Within ωB97M-V//r2SCAN+rVV10, the reaction Si2H6(g) + H* → Si2H5* + H2(g) (exchange with a surface group; the molecule's Si atom gives one of its own H atoms to the leaving group, and takes the surface's) at a surface Si atom on H/Si(110) (lateral cell area of 1.25 nm²) (remark: not checked against measurements) is found to have an activation barrier relative to the adsorbed state of 2.20 eV, an E_TS − E(separated reactants) of 1.91 eV, a reverse activation energy from the adsorbed products of 2.17 eV and a maximum uphill energy along the full pathway through desorption, from any state to any later one of 2.20 eV.

Within ωB97M-V//r2SCAN+rVV10 with a CCSD(T) cluster correction, the etch step (*O)SiF3 + H2O(g) → *OH + SiF3(OH)(g) (H2O breaking the last Si-O back bond; once the site has reacted with 1 HF) on amorphous SiO2 surface bearing 4.1 OH per square nanometre (starting geometry around one Si atom: Si-F bonds of 1.56, 1.57 and 1.57 Å, Si-O bond of 1.59 Å, in a cell of 1.45 nm²) (remark: r2SCAN+rVV10 missed its lab check on barriers; a higher saddle may lie on the way; one patch of a glass that a learned potential made; one site of one small amorphous model; the surface is metastable, as it has a lower form) is found to have an activation barrier relative to the adsorbed state of 1.44 eV, an E_TS − E_separated reactants of 0.70 eV and a reverse activation energy from the adsorbed products of 1.24 eV.

The etch step *Hf + *OH + HCl(g) → *Hf-Cl + H2O(g) (HCl turning OH into H2O) on aminated monoclinic HfO2(001), with 3.8 bridging NH2 and 3.8 bridging OH per nm² (1.06 nm² cell) was studied in r2SCAN+rVV10 (remark: not checked against measurements; the surface is metastable, as it has a lower form), where its activation barrier relative to the adsorbed state equals 0.08 eV and its E_TS − E_separated reactants equals -0.24 eV.

The reaction RuCpEt(CO)2 → Ru(C5H5)Et(CO)* + CO (RuCpEt(CO)2 = dicarbonyl(cyclopentadienyl)(ethyl)ruthenium) on amorphous Si3N4 with 4.3 NH2 and 4.3 NH per nm² (1.16 nm² cell) was studied in optB88-vdW//r2SCAN+rVV10 (remark: r2SCAN+rVV10 missed its lab check on barriers; an approximate top, which may be no true saddle; its edge-sharing tetrahedra may be unusually reactive; one patch of a glass that a learned potential made; the slab has a lower form), where its activation energy from the adsorbed state equals 2.11 eV and its energy of the transition state with respect to the separated reactants equals 1.18 eV.

Within RPBE//r2SCAN+rVV10, the reaction GeH4(g) → GeH3* + H* (dissociative adsorption; GeH3 goes to the Ge atom and H to the Si atom) at neighbouring atoms of two dimers in one row (bare Si and bare Ge) on clean Si(001)-(2×1) surface (lateral cell area of 2.36 nm²) (remark: r2SCAN+rVV10 missed its lab check on barriers; a state with two lone dangling bonds may have a lower, spin-polarized form) is found to have an activation barrier relative to the adsorbed state of 0.38 eV, an E_TS − E(separated reactants) of 0.51 eV, an activation energy of the reverse reaction of 1.62 eV and an energetic span δE, max(E_j − E_i) with state j after state i of 0.51 eV.

Within r2SCAN+rVV10, the reaction GeH4(g) → GeH3* + H* (dissociative adsorption) at the two atoms of one dimer (bare Si and bare Si) on bare Si(001)-2×1 surface with one C atom buried just below the reaction site (lateral cell area of 2.36 nm²) (remark: this method missed its lab check on barriers; a barrierless path may exist) is found to have an activation barrier relative to the adsorbed state of 0.24 eV, an E_TS − E(separated reactants) of -0.17 eV, an activation energy of the reverse reaction of 2.39 eV and an energetic span δE, max(E_j − E_i) with state j after state i of 0.24 eV.

The reaction butanal → butanal* (bound by its C and its O) on Cu2O(100) with 5.6 bridging OH per nm² (a model of copper's native oxide) (1.43 nm² cell) was studied in rev-vdW-DF2//r2SCAN+rVV10 (remark: r2SCAN+rVV10 missed its lab check on barriers), where its activation energy from the adsorbed state equals 0.85 eV and its energy of the transition state with respect to the separated reactants equals 0.22 eV.

Within rev-vdW-DF2//r2SCAN+rVV10, the reaction Ge2H6(g) + H* → GeH3* + GeH4(g) (exchange with a surface group; the molecule's Ge atom gives one of its own H atoms to the leaving group, and takes the surface's) at a surface Ge atom on H/Ge(111) (lateral cell area of 1.25 nm²) (remark: not checked against measurements; the saddle covers only part of the step) is found to have an activation barrier relative to the adsorbed state of 1.34 eV, an E_TS − E(separated reactants) of 1.13 eV, a reverse activation energy from the adsorbed products of 1.56 eV and a maximum uphill energy along the full pathway through desorption, from any state to any later one of 1.34 eV.

Within r2SCAN+rVV10, the reaction HfCl4 → HfCl3* + Cl* on bare TiN(100) (1.16 nm² cell) (remark: this method missed its lab check on barriers) is found to have an activation energy from the adsorbed state of 1.63 eV and an energy of the transition state with respect to the separated reactants of -2.05 eV.

Within r2SCAN+rVV10, the etch step *Al + *OH + HF(g) + NH3(g) → *Al-F + H2O(g) + NH3(g) (HF turning OH into H2O, with NH3 as the proton's relay) on hydroxylated α-Al2O3(0001) surface (15.3 bridging OH/nm²) (A = 1.37 nm² per surface cell) (remark: not checked against measurements; a lower path may exist; a surface atom is also pulled from its site) is found to have an activation barrier relative to the adsorbed state of 1.62 eV, an E_TS − E_separated reactants of 0.28 eV and a reverse barrier height referenced to an intermediate of 0.42 eV.

Within rev-vdW-DF2//r2SCAN+rVV10, the ligand transfer Cl* + Si(CH3)3(NMe2) → NMe2* + SiCl(CH3)3, which hands NMe2 to a top Ni atom (originally bonded to 5 Cl) on NiCl2(10-14) surface (A = 1.44 nm² per surface cell) (remark: r2SCAN+rVV10 missed its lab check on barriers; its electronic state is in doubt) is found to have an activation barrier relative to the adsorbed state of 1.61 eV, an E_TS − E_separated reactants of 0.55 eV and a reverse activation energy from the adsorbed products of 0.48 eV.

Within rev-vdW-DF2//r2SCAN+rVV10, the reaction SiMe3(NMe2) → C5H14NSi* + H* (by C-H scission; SiMe3(NMe2) = (dimethylamino)trimethylsilane) on 1 ML H(fcc)/Ru(0001) (slab cell with a surface area of 1.01 nm²) (remark: r2SCAN+rVV10 missed its lab check on barriers; a structure isn't fully relaxed; the saddle may be that of another motion) is found to have an activation energy from the adsorbed state of 1.33 eV and an energy of the transition state with respect to the separated reactants of 0.72 eV.